{"compound": "β-ZrF4(-111)", "system": "ligand transfer F* + Sn(acac)2 → acac* + SnF(acac), which hands acac to a top Zr atom (originally bonded to 6 F), 1.80 nm² cell", "method": "ωB97M-V//r2SCAN+rVV10", "remark": "not checked against measurements", "ΔE_r from isolated reactants to desorbed products [eV]": -0.62, "energy of the adsorbed product state with respect to the separated reactants [eV]": -2.03, "desorption energy of the volatile product [eV]": 1.40}
{"compound": "SiF4 adsorbed on a free monolayer of h-BN", "system": "coverage 0.74 per nm², intact", "method": "ωB97M-V//r2SCAN+rVV10", "remark": "not checked against measurements", "E_ad (negative values indicate attraction to the surface) [eV]": -0.26}
{"compound": "HfCl4 on Cl-terminated Si0.5Ge0.5(100)-(2×1), with one Cl per dimer atom", "system": "molecular adsorption, coverage 0.82 nm⁻²", "method": "RPA+rSE@PBEsol//r2SCAN+rVV10", "remark": "not checked against measurements; one random arrangement of the alloy", "E_ad (negative values indicate attraction to the surface) [eV]": -0.38}
{"compound": "gaseous WClBr2", "system": "name: dibromochlorotungsten", "method": "ωB97M-V//ωB97X-D3(BJ)", "remark": "not checked against measurements; a ground state's spin is unsure", "adiabatic ionization potential [eV]": 8.15}
{"compound": "model structure 4 for the SiO2-on-Si(001) system", "system": "mean line of the regular Si atoms inside the Si in a stack", "method": "PBEsol ΔSCF on HSE06 geometries", "remark": "one small model of the interface", "Si 2p core-electron binding energy (CEBE) from the Si VBM, with one-line calibration to experiment [eV]": 99.65}
{"compound": "the gas-phase ion-pair formation e⁻ + GaMe2F → GaMeF⁺ + CH3⁻ + e⁻", "method": "PBE0-D3(BJ)//ωB97X-D3(BJ)", "remark": "not checked against measurements", "thermodynamic energy threshold E_thr at 0 K [eV]": 10.48}
{"compound": "amorphous ternary oxide containing indium and gallium in a mole ratio of 3 to 1", "system": "O atom (bonded to 2 In and 1 Ga; 3.50 Å from the defect) at an O vacancy holding one H (charge -1; as H on metal; the missing O was bonded to 3 In and 1 Ga; nearest metals Ga at 1.3 Å, In at 1.7 Å, In at 2.6 Å, In at 2.6 Å and In at 3.7 Å)", "method": "r²SCAN", "remark": "such values missed their lab check; a learned potential made the glass; metals trap two of the electrons, and in HSE06 such forms are almost never as stable as charge +1", "¹⁷O C_Q [MHz]": 5.59, "η (EFG)": 0.37}
{"compound": "Cu solute at the (20-21)[1-210] symmetrical tilt grain boundary in hcp Ru", "system": "1 solute atom per 0.72 nm²", "method": "r²SCAN", "remark": "this method missed its lab check", "minimum segregation energy over all sites, relative to a substitutional site in bulk Ru (negative if bound) [eV]": -0.58}
{"compound": "amorphous ternary oxide containing gallium and zinc in a mole ratio of 2 to 1", "system": "H atom (neighbours Ga at 1.63 Å (which has 3 O), Ga at 1.84 Å (3 O); nearest O at 2.65 and 2.76 Å) at an O vacancy holding one H (charge 0; as H on metal; the missing O was bonded to 3 Ga; nearest metals Ga at 1.6 Å, Ga at 1.9 Å, Ga at 2.1 Å, Ga at 3.6 Å and Ga at 3.6 Å)", "method": "LAK on r2SCAN geometries", "remark": "not checked against measurements; a learned potential made the glass; this form is never the stable one in HSE06", "¹H Fermi contact hyperfine coupling [MHz]": 116, "A_min(¹H) (hyperfine principal value of smallest magnitude) [MHz]": 106, "A_mid(¹H) (hyperfine principal value of intermediate magnitude) [MHz]": 109, "principal value of A(¹H) with the largest magnitude [MHz]": 134}
{"compound": "amorphous ternary oxide containing gallium and zinc in a mole ratio of 5 to 1", "system": "O atom (bonded to 2 Ga and 1 Zn; 3.12 Å from the defect) at an O vacancy (charge +2; the missing O was bonded to 3 Ga and 1 Zn; nearest metals Ga at 1.9 Å, Zn at 2.4 Å, Ga at 2.4 Å, Ga at 2.5 Å and Ga at 3.2 Å)", "method": "r²SCAN", "remark": "such values missed their lab check; a learned potential made the glass", "¹⁷O C_Q [MHz]": 5.41, "η (EFG)": 0.55}
{"compound": "(-111)-oriented monoclinic HfO2 after surface hydroxylation (2.3 × 10¹⁴ terminal and 2.3 × 10¹⁴ bridging OH groups/cm²)", "system": "O atom (bonded to H and C; accepting an H bond from O) of intact adsorbed hexafluoroacetylacetone (enol), surface coverage 0.76 nm⁻²", "method": "r2SCAN ΔSCF on r2SCAN+rVV10 geometries", "remark": "not checked against measurements; at best metastable, as a reacted form is lower; a bond of the surface opens", "core-level O 1s binding-energy shift (relative to O bonded to H and C in gaseous Hhfac) [eV]": -1.68, "initial-state part of the O 1s shift (relative to O bonded to H and C in gaseous Hhfac) [eV]": -0.70, "final-state (screening) part of the O 1s shift (relative to O bonded to H and C in gaseous Hhfac) [eV]": -0.98}
{"compound": "gaseous TaI3⁺", "system": "cation of: tantalum triiodide", "method": "ωB97M-V//ωB97X-D3(BJ)", "spin multiplicity of the lowest electronic state": 2}
{"compound": "AlCl3 on the bare (001) surface of anatase TiO2", "system": "molecular adsorption, coverage 0.78 nm⁻²", "method": "r2SCAN+rVV10", "remark": "not checked against measurements; partly dissociated, with a bond stretched by over 18%; the real surface's reconstruction is left out; a bond of the surface opens", "energy of adsorption from half an isolated Al2Cl6 molecule [eV]": -3.77}
{"compound": "aqueous cleavage of the Si-C bond of Si(OH)3-CH2OH (a cluster model of a low-k film, as made or after a plasma) by acid hydrolysis with H3O⁺", "system": "dissociative reaction path, 1 M etchant, 3 added explicit waters", "method": "PBE0-D3(BJ)/SMD//B3LYP-D4", "remark": "this method missed its lab check; no saddle was found, so a constrained structure stands in for it; probably too high, as the hydronium must stay beside the bond", "G(TS2) − G(separated reactants) for the Si–O bond-forming and H-transfer step at 25 °C [kJ/mol]": 126.3}
{"compound": "Ir", "space_group": "Fm-3m", "system": "pair of oxygen atoms substituting for iridium in off-center positions, 108-site supercell, 2.41 Å apart, on lattice sites 2.72 Å apart, sharing no host neighbours, one O beside 2 Ir, one O beside 3 Ir", "method": "RPBE on rescaled r2SCAN geometries", "remark": "the same calculation in r2SCAN missed its lab check on indium's pairs in Cu and Ag; may include binding to the vacancy beside O; the interaction reaches far, so further shells and periodic images may matter", "pair binding energy (positive when binding is favorable) [eV]": 0.669}
{"compound": "perovskite SrTiO3:Hf (1 Hf_Ti per 4 f.u.)", "system": "pseudomorphic (001) layer, equibiaxial strain 0%, crystal symmetry P1, pseudocubic axis convention a ≤ b", "method": "r2SCAN+rVV10", "remark": "this method missed its lab check; for one orientation of the dopants; the cell is polar, so this may be a frozen ferroelectric's response; r2SCAN+rVV10 missed a lab check of how strain shifts anatase's soft mode; omits the quantum motion that keeps real SrTiO3 non-polar", "soft-mode frequency along the a axis [cm^-1]": 95, "soft-mode frequency (E ∥ b) [cm^-1]": 97, "c-axis soft-mode frequency [cm^-1]": 51, "proportion of the ionic dielectric response along a arising from the soft phonon": 0.16, "soft-mode share of the b-axis lattice permittivity": 0.12, "fractional soft-mode contribution to ε_ion along c": 0.12}
{"compound": "structurally amorphous Al3Hf", "system": "generated by melt quenching", "method": "GGA-PBEsol", "remark": "a learned potential made the glass", "ρ [g/cc]": 6.14, "volume change from the I4/mmm crystal with as many atoms (uncertain by 0.5 points or more) [%]": 3.6}
{"compound": "4H-SiC", "system": "(C_Si + V_Si) complex, 4H phase, net charge -2, total spin 1, silicon h site and silicon k site, approximate point group C1", "method": "DD-PBE0 on HSE06 geometries", "total carbon spin population [electrons]": 1.92, "total silicon spin population [electrons]": 0.08}
{"compound": "amorphous Ga2O3", "system": "H atom (nearest O at 0.991 and 1.82 Å; its O has Ga at 1.87 Å (which has 4 O), Ga at 1.96 Å (5 O)) at an O vacancy holding two H (charge +1; as one H on metal and a hydroxyl; the missing O was bonded to 3 Ga; nearest metals Ga at 2.0 Å, Ga at 2.2 Å, Ga at 2.6 Å, Ga at 2.7 Å and Ga at 2.9 Å)", "method": "r²SCAN", "remark": "not checked against measurements; a learned potential made the glass; this form is never the stable one in HSE06", "¹H Fermi contact hyperfine coupling [MHz]": 22.1, "A_min(¹H) (hyperfine principal value of smallest magnitude) [MHz]": 19.2, "A_mid(¹H) (hyperfine principal value of intermediate magnitude) [MHz]": 20.1, "principal value of A(¹H) with the largest magnitude [MHz]": 27.0}
{"compound": "Rh2Si", "space_group": "Pnma", "system": "(101) facet, outer planes as cut: Rh/Si/Rh/Rh at depths of 0.0/0.4/0.6/0.8 Å, axes: 5.5 × 3.9 × 7.4 Å", "method": "r2SCAN+rVV10//rev-vdW-DF2", "remark": "not checked against measurements", "E_vac − E_F [eV]": 4.80}
{"compound": "aqueous conversion of [Ce(OH)3(H2O)3] (distorted octahedral, doublet) to [Ce(OH)3(H2O)2] (trigonal bipyramidal, doublet)", "system": "water in the balanced reaction taken as liquid", "method": "PBE0-D3(BJ)/SMD//B3LYP-D4 with no outer waters", "remark": "not checked against measurements", "standard Gibbs energy change (ΔG°, 25 °C) [kJ/mol]": -2.7}
{"compound": "dissociation of gaseous MoOClBr⁺ into MoOBr and Cl⁺", "method": "ωB97M-V//ωB97X-D3(BJ)", "remark": "not checked against measurements", "ΔE_diss(0 K) [eV]": 8.17}
{"compound": "N DB with two Si back bonds and one Ga back bond near the Si3N4/Al0.25Ga0.75N interfaces on the polar faces", "system": "1.4 Å into the amorphous Si3N4 from interface 1, the metal face, (0001), of Al0.25Ga0.75N against Si3N4", "method": "HSE06", "remark": "one site in one model", "total spin moment in charge state 0 [μ_B]": 1, "shortest bond length of the N atom, to Si, charge state 0 [Å]": 1.774, "IAO partial charge on N (charge state 0) [e]": -0.69, "largest local magnetic moment by Hirshfeld analysis, on N, charge state 0 [μ_B]": 0.65}
{"compound": "wurtzite AlN with La on 33.3% of the cation sites", "system": "(0001) film at 0% biaxial strain, one quasi-random Al32La16N48 cell", "method": "r2SCAN+rVV10", "remark": "not checked against measurements", "static dielectric constant in the c-plane, strain-clamped": 16.01, "ε_33^S (static)": 17.79}